Computed values

| Crystal | Symmetry | System | Theory | Remark | Result |
|---|---|---|---|---|---|
| CdHgSeTe | P2 | - | optB88-vdW | - | theoretical widest gap near the Fermi level 0.208 eV; theoretical gap between filled and empty levels 0.208 eV |
| zinc molybdate | - | ultrathin sheet | N12 | - | ionization energy 7.73 eV |
| Ge4Si | C2/m, No. 12 | (100) surface plane, 17.2 Å slab, dangling bonds saturated with H | GGA-PBEsol | - | ionization energy 4.42 eV |
| MgZnSeTe | R3m, No. 160 | - | r²SCAN | - | lattice constant a 4.262 Å; lattice constant c 21.18 Å |
| Rh7Al | Fm-3m, No. 225 | Au_Rh (next to 2 Al and 10 Rh), substituted fraction x = 1/28 | r²SCAN | - | density of states within about 0.4 eV of the Fermi level 0.946 states/eV per atom |
| VWRhPt | Pmmm, No. 47 | Cu_Pt, substituted fraction x = 1/8 | r²SCAN | - | substitution energy 1.59 eV |
| Os2AlInO8 | P-1, No. 2 | - | WC | doubtful: it includes the strain energy of another functional's geometry | formation energy -1.54 eV per atom |
| NbPdSi | Pnma | - | GGA-PBEsol | - | density of states within about 0.4 eV of the Fermi level 0.569 states/eV per atom |
| Tl2MnCl2Br4 | I4/mmm, No. 139 | (101) surface plane, film 17.1 angstroms in thickness | r²SCAN | - | surface energy 0.08 J/m² |
| B2 TiRu | Pm-3m, No. 221 | (110) surface plane, film 10.8 angstroms in thickness | GGA-PBEsol | - | density of states within about 0.2 eV of the Fermi level 0.677 states/eV per atom |
| RbTlS | P3m1, No. 156 | (11-20) surface plane, film 4.3 angstroms in thickness | r2SCAN+D3(BJ)-ATM | - | ionization energy 3.76 eV |
| La5AuSn2 | Pbam, No. 55 | - | r²SCAN | - | lattice constant a 8.355 Å; lattice constant b 13.02 Å; lattice constant c 4.883 Å; density 7.057 g/cm³; mean distance to the nearest neighbour 3.168 Å; shortest distance between two atoms 3.021 Å |
| InGaNAs | Cm | (010) surface, 7.4 Å film | HSE | - | ionization energy 4.84 eV |
| Pt3Al | I4/mcm, No. 140 | Sb_Al, substituted fraction x = 1/8 | HSE | - | density of states within about 0.4 eV of the Fermi level 0.386 states/eV per atom |
| RbVP2S7 | C2, No. 5 | P_i[0], pure-element reservoirs, 33-atom supercell | r²SCAN | - | formation energy 1.23 eV |
| BaAu3Si | I4mm, No. 107 | Ba_i[0], pure-element reservoirs, 25-atom supercell | vdW-DF-C09 | doubtful: it includes the strain energy of another functional's geometry | formation energy 1.79 eV |